{"compound": "ordered Ba0.25Sr0.25Ca0.5Ag", "space_group": "R-3m", "method": "r2SCAN meta-GGA", "optical reflectivity R at 450 nm [%]": 51, "optical reflectivity R at 550 nm [%]": 45, "optical reflectivity R at 633 nm [%]": 37, "optical reflectivity R at 650 nm [%]": 37}